Computed values

ZnMgO₂ in P4̄m2, #115, Ga substituting for Zn, site fraction 1/8 by DFT (r2SCAN) => theoretical widest gap near the Fermi level 2.375 eV, theoretical gap between filled and empty levels 0.000 eV; vs observed: Mg0.5Zn0.5O (alloy): band gap 4.5 eV (film)
SnGe₄SeTe₄ in Cm, #8, neutral antisite Se on the Te sublattice (site 2 of 4), 30-atom host supercell by r²SCAN+rVV10 (remark: doubtful: the k-points may have missed a band edge, or a crossing of bands) => theoretical widest gap near the Fermi level 0.835 eV, theoretical gap between filled and empty levels 0.835 eV
rhombohedral AlBiO₃ in R3c, #161 by r²SCAN+D4 => theoretical widest gap near the Fermi level 3.330 eV, theoretical gap between filled and empty levels 3.330 eV
Ga₂InAs₃ in I4̄m2, #119, Ti substituting for In, site fraction 1/5 by PW91 => theoretical widest gap near the Fermi level 0.575 eV, theoretical gap between filled and empty levels 0.000 eV